Calculated properties

| formula | system | theory | remark | result |
|---|---|---|---|---|
| amorphous SiO₂ surface bearing 4.1 OH per square nanometer | etch step (*O)2Si(OH)2 + H2O(g) → (*O)Si(OH)3 + *OH (H2O breaking the Si-O back bond, with a neighbouring group of the surface as the proton's relay; once the site has reacted with 1 H2O), initial coordination shell of the reacting Si: 4 O at 1.61, 1.63, 1.63 and 1.63 Å, scissile bond 1.63 Å, supercell area 1.45 nm² | HSE06-D3(BJ)//r2SCAN+rVV10 with a CCSD(T) cluster correction | not checked against measurements; one patch of a glass that a learned potential made; one site of one small amorphous model; the surface is metastable, as it has a lower form | adsorption energy before reaction (negative if bound) -0.67 eV; reaction energy (from the separated reactants to the product) -0.21 eV |
| Si(100)-(2×1)-H with singly H-terminated dimer atoms | reaction Si-H* + SiMe3Cl → Si-SiMe3* + HCl (ligand exchange on a hydrogen-ended surface), in-plane supercell area 1.18 nm² | rev-vdW-DF2//r2SCAN+rVV10 | not checked against measurements | adsorption energy before reaction (negative if bound) -0.31 eV; reaction energy (from the separated reactants to the separated products) 0.73 eV; reaction energy (from the separated reactants to the adsorbed products, before desorption) 0.75 eV; desorption energy of the gaseous product -0.02 eV |